r²SCAN gives Pt16Sn16S15 (R3, no. 146) a crystallographic density Dx of 9.80 g/cm^3 and an energy relative to the most stable decomposition products of 46 meV atom⁻¹.
r²SCAN gives CuIn3S4 (R3m) a crystallographic density Dx of 5.14 g/cm^3, an energy relative to the most stable decomposition products of 98 meV atom⁻¹ and an atomisation energy per atom of 3.43 eV per atom.
r2SCAN+rVV10 predicts that SrIn2AsP (P6_3mc, no. 186) has a crystallographic density Dx of 5.19 g/cm^3, an energy relative to the most stable decomposition products of 4 meV atom⁻¹ and an atomisation energy per atom of 3.55 eV per atom.
r²SCAN gives Nb2RuB2 (P4/mnc) a crystallographic density Dx of 8.64 g/cm^3, an energy relative to the most stable decomposition products of 32 meV atom⁻¹, an atomisation energy per atom of 6.98 eV per atom and a total DOS at the Fermi energy of 0.54 per eV per atom.